Calculated properties

C6H20I4N2O2Pb (P21/c); r²SCAN+rVV10; mean electron mass 0.34 m_e
monoclinic palladous sulfate (Cc); r²SCAN+rVV10; elastic constant (C44) 4.3 GPa; elastic constant (C55) 4.8 GPa; elastic constant (C66) 125 GPa; elastic constant (C15) 3.9 GPa; elastic constant (C25) 2.0 GPa; elastic constant (C35) 2.6 GPa
ScNiGa (Pnma); r²SCAN; interband ε2 (3 eV) 11; interband ε2 (5 eV) 9.2
monoclinic Tl<sub>2</sub>Ag<sub>2</sub>CdF<sub>6</sub> (thallium silver cadmium fluoride) (C2/m); r²SCAN; hole mass (at 6° from a) 0.84 m_e; hole mass (along b) 5.9 m_e; hole mass (at 6° from the normal to the ab plane) 7.1 m_e
rhombohedral titanium(IV) sulphate (R3); r²SCAN; shear modulus 25.7 GPa; Young's modulus 65.3 GPa; Poisson ratio 0.27; density 2.69 g/cm³; hydrostatic bulk modulus 46.5 GPa; universal anisotropy index 0.94
Ce1 Cs1 I8 K2 (P2/m); r²SCAN+rVV10; net moment 0.02 μB/atom
orthorhombic SrScAsO (Pmc2<sub>1</sub>); r²SCAN (remark: elastically unstable); density 3.74 g/cm³
SrZnGe (P63/mmc); r²SCAN; interband ε2 (3 eV) 8.4; interband ε2 (5 eV) 6.1
tetragonal KLiIn<sub>2</sub>Br<sub>8</sub> (potassium lithium indium bromide) (I-4m2); r²SCAN+rVV10; energy of formation -1.19 eV/atom
orthorhombic Sr<sub>3</sub>BiO<sub>3</sub>Cl<sub>3</sub> (Pnma); r²SCAN; electron mass (along a) 2.8 m_e; electron mass (along b) 18 m_e; electron mass (along c) 45 m_e
orthorhombic WCr<sub>5</sub> intermetallic (Cmmm); r²SCAN; resistivity times mean free path along worst axis 37.5 ×10⁻¹⁶ Ω m²; spin polarisation of current 12 %
Al2Se2ICl (Cm); r²SCAN; r2SCAN gap without the coupling 2.40 eV
tetragonal Yb<sub>2</sub>NpO<sub>6</sub> (ytterbium neptunium oxide) (P4<sub>2</sub>/mnm); r²SCAN; energy of formation -3.31 eV/atom
glaserite-type K<sub>3</sub>YV<sub>2</sub>O<sub>8</sub>; r²SCAN; density 3.17 g/cm³
Ni2In-type strontium difluoride; HSE; calculated least direct gap 8.29 eV; calculated band gap with spin-orbit coupling 8.29 eV
monoclinic RbAc<sub>2</sub>NpO<sub>6</sub>(O<sub>2</sub>) (P2/m); HSE; calculated least direct gap 2.22 eV; calculated band gap with spin-orbit coupling 2.06 eV; calculated least direct gap with spin-orbit coupling 2.07 eV